First-principles data

With transition-state theory on PBEsol, we obtain for a single Nb adatom at a B step (with a triangular microfacet) of Pd(111) (remark: the same calculation in r2SCAN+rVV10 missed its lab check on barriers; the adatom is metastable, as it's lower once it enters or rearranges the surface; the program warned about an electronic state; only a scale, as the barrier is under 3 kT) a rate per path of hopping on the terrace (25 °C) of 3.3e+11 s⁻¹, a rate per path of hopping on the terrace (100 °C) of 5.5e+11 s⁻¹, a rate per path of hopping on the terrace (250 °C) of 9.7e+11 s⁻¹ and a rate per path of hopping on the terrace (400 °C) of 1.3e+12 s⁻¹.